With rev-vdW-DF2, we obtain for CH2CCHCHCHCHCC(ads) → CCHCHCHCHCC(ads) + CH2(ads) on Al/Cu-terminated θ CuAl2(101) (remark: a much lower path may exist) a C-C distance in the transition state (breaking bond) of 2.23 Å, a magnitude of the transition state's imaginary frequency (rigid slab) of 225 cm-1, a net Bader charge on the adsorbate in the transition state of -2.84 e and a zero-point correction to the forward barrier of -0.06 eV. Calculations on an isolated Zr adatom at the B-type step (triangular microfacet) on Ir(111) with transition-state theory on RPBE with r2SCAN+rVV10's prefactor (remark: the same calculation in r2SCAN+rVV10 missed its lab check on barriers; the prefactor is assumed, and may be tenfold off) yield a rate per path of descending the step by exchange (25 °C) of 5.5 s⁻¹, a rate per path of descending the step by exchange (100 °C) of 1200 s⁻¹, a rate per path of descending the step by exchange (250 °C) of 570000 s⁻¹ and a rate per path of descending the step by exchange (400 °C) of 1.7e+07 s⁻¹. With binary-encounter-Bethe (BEB) theory on G0W0 levels//ωB97X-D3(BJ), we obtain for gaseous SnH2(OH)2 (name: dihydridodihydroxotin) (remark: this method missed its lab check) a peak total electron-impact ionization cross section of 8.47 Å². Calculations on an O atom (neighbours Zn at 1.96 Å (which has 4 O), Zn at 1.97 Å (4 O), Zn at 2.02 Å (4 O), Zn at 2.07 Å (4 O)) in amorphous Ga-Zn oxide (Ga:Zn = 1:5) (defect-free, quenched sample 4, 1 eV broadening, energy scale calibrated to ZnO's measured peak) with LAK with a full core hole on r2SCAN geometries (remark: such values missed their lab check; a learned potential made the glass) yield an onset of the O K-edge absorption (where the cross-section reaches 0.25 Mb) of 532.23 eV, a centroid of the O K-edge absorption (over 528 to 548 eV) of 538.29 eV, a peak energy of the O K-edge absorption (1st of 2 peaks) of 534.8 eV and a peak energy of the O K-edge absorption (2nd of 2 peaks) of 542.4 eV. With harmonic transition-state theory on RPBE//rev-vdW-DF2, we obtain for the reaction Pt(Cp)* → Pt(cyclo[CCHCHCHCH])* + H* on Pt(111) (remark: an adsorbate's ring lies on the surface, and has nearly left its metal; the barrier may be too low, as DFT didn't follow the whole path) a log10 of the backward rate constant in s⁻¹ (300 °C, per site at unit coverages) of 9.4. Calculations on an ordered monolayer of the carboxylic acid C19H38O2 (R-COOH → RCOO* + H*, R = octadecyl, H* on a surface anion) on pristine α-Al2O3(1-102) with r2SCAN+rVV10 on rev-vdW-DF2 geometries (remark: not checked against measurements; a small difference, which magnifies errors) yield a reaction energy per added molecule (on going from 2.74 to 4.11 per nm², negative if favourable) of -5.3 eV. With rev-vdW-DF2//r2SCAN+rVV10, we obtain for the reaction Zr* + 4 F* + 2 Htfac(g) → Zr vacancy + ZrF2(tfac)2(g) + 2 HF(g) (tfac = trifluoroacetylacetonate) at a top Zr atom (originally bonded to 6 F; already out on the surface, 6.4 Å from its lattice site) on fluorinated monoclinic ZrO2(-111) surface at a F coverage of 18.0 nm⁻² (1.33 nm² cell of a rebuilt version of the surface) (remark: r2SCAN+rVV10 missed its lab check on which materials etch; the surface has many rebuilt forms, and lower ones may exist; the surface is metastable, as it has a lower form) an overall reaction energy per atom removed of 1.81 eV. With r2SCAN-D4//ωB97X-D3(BJ), we obtain for the vapor-phase ligand metathesis of PtF6 with SiH2Cl2 giving PtHF5 and SiHCl2F (remark: not checked against measurements; a species has a lower, rearranged form; strong spin-orbit coupling is left out) a reaction enthalpy at 298 K of -219.6 kJ/mol. Calculations on the gas-phase proton-transfer reaction W(CH3O)Cl5 + CH3OH → W(CH3O)2Cl4 + HCl with transition-state theory with Eckart tunneling on r2SCAN-D4//ωB97X-D3(BJ) (ωB97X-V for some structures) (remark: the same calculation in ωB97M-V missed its lab check on rates; part of the path wasn't followed, so the barrier may be higher) yield a log10 of the rate constant in cm³ molecule⁻¹ s⁻¹ (100 °C, high-pressure limit) of -23.3, a log10 of the rate constant in cm³ molecule⁻¹ s⁻¹ (200 °C, high-pressure limit) of -21.6, a log10 of the rate constant in cm³ molecule⁻¹ s⁻¹ (300 °C, high-pressure limit) of -20.4 and a log10 of the rate constant in cm³ molecule⁻¹ s⁻¹ (400 °C, high-pressure limit) of -19.6. With GGA-PBEsol, we obtain for the band of the C-C stretch of CH3 bonded to C (mixed with the rock of CH3 bonded to C; the higher in wavenumber of 2 such; 2 modes per cell) at the reacting site after the step O-SiMe3* + [AlMe2(OiPr)]2 → O-Al2Me3(OiPr)2* + SiMe4 (earlier: SiMe3(NMe2) binds at O-H and loses NMe2 as HNMe2) on α-cristobalite SiO2(101) surface with 4.9 single silanol groups per nm² (lateral cell size 1.6 nm²) (remark: such values missed their lab check in r2SCAN+rVV10; the product may have lower forms) a harmonic wavenumber (intensity-weighted mean) of 1136 cm-1. Calculations on Ti_Hf–O_i in baddeleyite-type HfO2 (charge +1, spin 1/2, about C1 symmetry, nucleus: O with 2 Hf at 2.05 to 2.07 Å and 1 Ti at 2.08 Å, 3.19 Å from the atom with the most spin) with r2SCAN on HSE06 geometries yield a net spin on the atom (in its Voronoi cell) of 0.017 electrons. Calculations on an In atom (with a share of the trapped electrons; neighbours O at 2.12, 2.14, 2.16 and 2.42 Å; nearest metal Ga at 2.80 Å; 2.63 Å from the defect) at interstitial H (charge -1; as a hydroxyl; nearest metals Zn at 2.4 Å, Zn at 2.5 Å, In at 2.6 Å, Ga at 2.9 Å and Ga at 3.3 Å) in non-crystalline In–Ga–Zn oxide with [In]:[Ga]:[Zn] = 2:3:1 with LAK ΔSCF on r2SCAN geometries (remark: not checked against measurements; a learned potential made the glass; metals trap two of the electrons, and in HSE06 such forms are almost never as stable as charge +1; includes a lasting rearrangement of the glass; without the cell's charged background, about 0.2 eV higher per unit of positive charge) yield a core-level In 3d binding-energy shift (relative to its element's mean in the defect-free film) of -0.23 eV.